| crystal | space group | case | functional | remark | result |
|---|---|---|---|---|---|
| MnNi3Zn2(10-10) slab | P-3m1, trigonal | 10.4 Å film | PBEsol | - | average nearest-neighbor distance 2.397 Å; film thickness t from the outermost nuclear positions 9.230 Å; minimum interatomic distance 2.259 Å |
| Mo3SnS6Se2 | P3m1, trigonal | As atom occupying a S lattice site (As_S) (site 2 of 6), 1 in 18 | r2SCAN+rVV10 | - | density of electronic states g(E) within roughly 0.4 eV on either side of the Fermi level 0.131 states/eV per atom |
| MgPt2Si2 | C2/m | (010) surface, 3.4 Å film | HSE06 | - | vacuum work function 4.57 eV |
| 9R Li(0001) slab | - | 5.0 Å film | r2SCAN+D4 | - | density of electronic states g(E) within roughly 0.2 eV on either side of the Fermi level 0.502 states/eV per atom |
| HgSnS(010) slab | P21/m, monoclinic | 6.0 Å film | PBEsol+D3(BJ) | doubtful: it includes the strain energy of another functional's geometry | surface energy per unit area 0.63 J/m^2 |
| BaFeRhP2 | I-4m2, tetragonal | neutral antisite Fe on the Rh sublattice (Fe_Rh), 25-atom cell, from the pure elements | r2SCAN | - | formation energy 0.72 eV |
| CoCu2Al2(110) slab | I4mm, tetragonal | 6.3 Å film | HSE06 | - | calculated band gap 0.00 eV |
| Sc2TiB6 | P6/mmm | (10-10) surface, 4.6 Å film | HSE06 | - | density of electronic states g(E) within roughly 0.2 eV on either side of the Fermi level 0.208 states/eV per atom |
| mullite-type Bi2Al4O9 | - | Cr atom occupying a Bi lattice site (Cr_Bi), 1 in 4 | WC | - | net magnetic moment of the simulation cell (spin only) 3 μB; largest local spin magnetic moment μ_spin 2.630 μB |
| Ag7AuAlGeSb | Cm, monoclinic | - | PBEsol | - | K_0 108 GPa |
| TaMoSi | P-62m, hexagonal | - | r2SCAN+SOC | - | density of electronic states g(E) within roughly 0.4 eV on either side of the Fermi level 0.354 states/eV per atom |
| ordered In0.6Al0.1Ga0.3P | C2, monoclinic | - | HSE06 | - | alloy formation enthalpy from the I-4m2 parent compounds In3Ga2P5 and In3Al2P5 0.563 meV/atom |
| BaZnAlSi2 | I-4m2 | neutral Al vacancy, 25-atom cell, from the pure elements | r2SCAN | - | formation energy -0.33 eV |
| La2Pd3AgGe4 | C222, orthorhombic | - | rev-vdW-DF2 | - | density of electronic states g(E) within roughly 0.4 eV on either side of the Fermi level 0.479 states/eV per atom |
| NbSiSe | P4/nmm | Zn substituting for Si, 1 in 8 | MGGAC | - | density of electronic states g(E) within roughly 0.4 eV on either side of the Fermi level 0.365 states/eV per atom |
| Fe5Ga | C2/m | - | r2SCAN | - | density of electronic states g(E) within roughly 0.2 eV on either side of the Fermi level 0.479 states/eV per atom; spin polarization around the Fermi energy -23.37 %; largest local spin magnetic moment μ_spin 2.728 μB |
| Si2C(100) slab | I-4m2, tetragonal | 4.9 Å film | HSE06 | - | density of electronic states g(E) within roughly 0.2 eV on either side of the Fermi level 0.147 states/eV per atom |
| Lu2Zr2O7(110) slab | C2/m, monoclinic | 5.4 Å film | r2SCAN+rVV10 | - | E_vac − E_CBM 3.00 eV |
| MnS2 | Pm, monoclinic | neutral vacant S site (Va_S) (site 4 of 4), 24-atom cell | HSE06 | - | net magnetic moment of the simulation cell (spin only) 2 μB; largest local spin magnetic moment μ_spin 3.695 μB |
| In7P2Sb5 | Cm, monoclinic | neutral vacant P site (Va_P) (site 1 of 2), 42-atom cell, from the pure elements | r2SCAN | - | formation energy 2.36 eV |
| NaCu3ZrTeSeS2 | Cm | - | HSE06 | - | hole effective mass (harmonic mean over directions) 0.619 m0; polycrystalline shear modulus in the Voigt-Reuss-Hill approximation 19.47 GPa; Young's modulus E in the Hill approximation 49.28 GPa; ν_VRH 0.266; polycrystalline longitudinal elastic wave velocity v_l 3.643 km s⁻¹; transverse elastic wave velocity in the polycrystal 2.059 km s⁻¹ |
| BaSeAs2O8 | C2/m, monoclinic | - | BLYP+D3 | - | electron band mass 0.74 m0 |
| K3H2Cl | P-3m1, trigonal | - | HISS | - | K_0 15 GPa |
| Sc2PdCu2(101) slab | I4/mmm, tetragonal | 9.6 Å film | HSE06 | doubtful: it includes the strain energy of another functional's geometry | surface energy per unit area 1.75 J/m^2 |